AM05 gives FeRu3Pt8 (space group C2/m) (remark: not the ground state; doubtful: it includes the strain energy of another functional's geometry) a formation enthalpy of -0.04 eV atom⁻¹.
DFT (r2SCAN) gives hexagonal BaHgO₂ (barium mercury oxide) (space group P6₃/mmc) a volumetric mass density of 6.442 g/cm^3, a nearest-neighbor distance averaged over all atoms of 2.148 Å, a unit cell dimension a of 4.125 Å, a unit-cell parameter c of 12.94 Å and an average distance from the Ba site to its 6 nearest neighbors of 2.700 Å.
DFT (PBEsol) predicts that tetragonal SrRuIrAs₂ (strontium ruthenium iridium arsenide) (space group I4̄m2) has a C33 of 96.31 GPa, a C44 of 18.80 GPa, a direction-averaged Drude plasma frequency of 3.450 eV, a Drude ħω_p (ab-plane component) of 3.624 eV, a Drude plasma frequency for light polarized along c of 3.073 eV and a directionally averaged resistivity–mean free path product of 20.71 10⁻¹⁶ Ω m².
hybrid DFT (HSE06) predicts that tetragonal Pd₅CdSe (palladium cadmium selenide) (space group P4/mmm) (in the unit cell of Pd₅InSe) has an electronic density of states near the Fermi level (within about 0.2 eV) of 0.241 states/eV per atom.
rev-vdW-DF2 gives rhombohedral As₂SSe₂ (space group R3̄m) (-1.5% biaxial strain parallel to (0001)) a unit cell dimension a of 3.695 Å, a unit-cell parameter c of 27.90 Å, a volumetric mass density of 5.132 g/cm^3, a nearest-neighbor distance averaged over all atoms of 2.633 Å, a minimum distance from Se to its nearest neighbors of 2.615 Å and a maximum first-shell bond length around selenium of 2.615 Å.
PET-OMAD-S (machine-learned potential) gives CdHg2S2Se (space group Cmc21) (remark: without LO-TO splitting) a highest-frequency Γ mode without LO–TO splitting of 281 1/cm.
HISS gives monoclinic Al₂In₂PAsSb₂ (space group Cm) (-0.5% [100] uniaxial strain) a computed E_g of 0.81 eV.
DFT (r2SCAN) predicts that K2Na2SSe (space group P4mm) has a V/N of 27.2 Å³ per atom.